Computed values

| compound | space group | case | theory | remark | result | experimental value |
|---|---|---|---|---|---|---|
| HfS2 | P-3m1 | on the lattice of HfSe2 | DFT (LDA) | - | calculated energy gap 1.1 eV | unstrained HfS2 (P-3m1): band gap = 2.0 eV (indirect) |
| NbLaO$_{4}$ | P$\bar{4}$m2, tetragonal | constrained to the YNbO$_{4}$ lattice | DFT-PBE | - | hole conductivity effective mass (directional harmonic mean) 1.157 mₑ | - |
| Na$_{2}$HPO$_{4}$ | P2$_{1}$, monoclinic | uniaxial [010] strain of +1% | DFT (LDA) | - | calculated energy gap 4.8 eV | - |
| ZnNb$_{3}$ | Pmm2, orthorhombic | - | revTPSS | - | electronic DOS in a window of about ±0.2 eV centered on the Fermi energy 0.973 states/eV per atom; ⟨v$_{F}$⟩ 3.060 10⁵ m/s | - |
| Sn$_{2}$Ag$_{3}$Cu$_{3}$ | Pm, monoclinic | - | DFT-PBEsol | - | V/N 17 Å^3/atom | - |
| Al$_{2}$KRbCl$_{8}$ | Cmmm, orthorhombic | - | DFT-PBEsol | doubtful | hole conductivity effective mass (directional harmonic mean) 3.123 mₑ | - |
| Bi5Sb3 | R3m | - | PET-OMAD-S (machine-learned potential) | - | c$_{44}$ 23.31 GPa; isotropic Poisson ratio (VRH) 0.279; polycrystalline longitudinal elastic wave velocity v$_{l}$ 2.655 km/s; v$_{t}$ (polycrystal) 1.470 km/s; Debye temperature from elastic constants 152.3 K | - |
| CdZnSe2 | P-4m2 | - | CHGNet 0.3.0 (machine-learned potential) | - | lowest optical phonon frequency at Γ (imaginary shown as negative) 37.97 cm^-1 | - |
| NiCoZr$_{2}$Si$_{4}$ | Pm, monoclinic | - | DFT-PBEsol | - | a-axis length 5.187 Å; length of lattice vector b 3.692 Å; cell length c 6.108 Å; D$_{calc}$ 5.859 g cm⁻³; average nearest-neighbor distance 2.388 Å; β angle of the conventional unit cell 92.19 ° | - |
| InZr$_{2}$S$_{3}$ | P$\bar{3}$m1, trigonal | - | DFT-PBE | - | V/N 22 Å^3/atom | - |
| CrFeSi$_{2}$ | P2$_{1}$, monoclinic | uniaxial [100] strain of +1.5% | DFT-PBEsol | - | distance from Si to its farthest first-shell neighbor 2.913 Å; mean transverse strain ε$_{trans}$ -0.408 % | - |
| TiHfO$_{4}$ | P$\bar{4}$m2, tetragonal | - | hybrid DFT (HSE06) | - | calculated energy gap 4.0 eV | TiHfO4 (orthorhombic, Pbcn): optical gap = 3.42 eV (film, as deposited, indirect allowed transition, XPS Hf:Ti 0.48:0.52, optical absorption) |